DFT results

NaLaBr4 in P2/c; r2SCAN+rVV10; nearest neighbours (La–Br) 2.86 Å; nearest neighbours (Na–Br) 2.89 Å
DyFe4Al8 in #139; r2SCAN; nearest neighbours (Fe–Fe) 2.50 Å; nearest neighbours (Fe–Al) 2.52 Å; nearest neighbours (Dy–Al) 2.97 Å
La2Ni4SnP3 in #115; r2SCAN; nearest neighbours (Ni–P) 2.31 Å; nearest neighbours (Ni–Sn) 2.48 Å; nearest neighbours (La–Ni) 3.06 Å
GaTaOBr4 in #5; r2SCAN+rVV10; nearest neighbours (Ta–O) 1.85 Å; nearest neighbours (Ta–Br) 2.54 Å; nearest neighbours (Ga–Br) 3.05 Å
K2Cu3RuF12 in #166; r2SCAN+U; nearest neighbours (Cu–F) 1.90 Å; nearest neighbours (Ru–F) 1.92 Å; nearest neighbours (K–F) 2.83 Å
CrSn(SO4)2 in C2/m; r2SCAN+U; nearest neighbours (S–O) 1.44 Å; nearest neighbours (Cr–O) 2.09 Å; nearest neighbours (Sn–O) 2.56 Å
MgNi2O4 in #141; r2SCAN+U; nearest neighbours (Ni–O) 1.89 Å; nearest neighbours (Mg–O) 1.96 Å
NH4PH2Se2 in #67; r2SCAN+rVV10; nearest neighbours (N–H) 1.03 Å; nearest neighbours (H–P) 1.41 Å; nearest neighbours (P–Se) 2.16 Å
NaTlInCl6 in P-31c; r2SCAN+rVV10; nearest neighbours (In–Cl) 2.53 Å; nearest neighbours (Na–Cl) 2.81 Å; nearest neighbours (Tl–Cl) 2.82 Å
SrNiRhCu in #160; r2SCAN; nearest neighbours (Ni–Rh) 2.42 Å; nearest neighbours (Ni–Cu) 2.46 Å; nearest neighbours (Sr–Cu) 2.93 Å
FeOF in P21/c; r2SCAN+U; nearest neighbours (Fe–O) 1.86 Å; nearest neighbours (Fe–F) 2.07 Å
Cu13Si2 in P-1; r2SCAN; nearest neighbours (Cu–Si) 2.46 Å; nearest neighbours (Cu–Cu) 2.48 Å